Calculated properties

HSE run on BN in F-43m, Co on B's site, in its lowest form at each charge (remark: not checked against measurements) finished: isotropic principal value of the elastic dipole (positive if it expands the crystal) (charge -1, Fermi level at the valence band top) = 24.8 eV
RPBE run on bcc Ta, Zr_Ta defect (remark: the same calculation in PBEsol missed its lab check) finished: isotropic principal value of the elastic dipole (positive if it expands the crystal) = 4.6 eV
DD-r2SCAN run on diamond-cubic Ge, Cr_i defect, most stable geometry for each charge state finished: isotropic principal value of the elastic dipole (positive if it expands the crystal) (charge +1, Fermi level at the valence band top) = 6.2 eV
DD-r2SCAN run on Si-I, Re_Si defect, most stable geometry for each charge state finished: isotropic principal value of the elastic dipole (positive if it expands the crystal) (charge -1, Fermi level at the valence band top) = 0.4 eV
r²SCAN run on L12 ScAl3 in Pm-3m, cubic, Y_Sc defect (remark: not checked against measurements) finished: isotropic principal value of the elastic dipole (positive if it expands the crystal) = 4.8 eV
GGA-PBEsol run on diamond (C), Zn_i defect, in the lowest-lying minimum on its diffusion path (remark: the same calculation in r2SCAN missed its lab check) finished: isotropic principal value of the elastic dipole (positive if it expands the crystal) (charge +2, Fermi level at the valence band top) = 45.0 eV
RPBE run on CsCl-type AlRu, Al_Ru defect (remark: not checked against measurements) finished: isotropic principal value of the elastic dipole (positive if it expands the crystal) = 4.0 eV
HSE run on zinc-blende GaAs, As_Ga defect, most stable geometry for each charge state finished: isotropic principal value of the elastic dipole (positive if it expands the crystal) (charge 0) = 4.9 eV
DD-r2SCAN run on cubic InP in F-43m, cubic, N_P defect, most stable geometry for each charge state finished: isotropic principal value of the elastic dipole (positive if it expands the crystal) (charge 0) = -11.2 eV
GGA-PBEsol run on fcc Ir, Sn_Ir defect (remark: this method missed its lab check) finished: isotropic principal value of the elastic dipole (positive if it expands the crystal) = 11.5 eV
HSE run on zinc-blende SiGe in F-43m, interstitial W, an ordered alloy, in its lowest form at each charge (remark: not checked against measurements) finished: isotropic principal value of the elastic dipole (positive if it expands the crystal) (charge 0) = 2.3 eV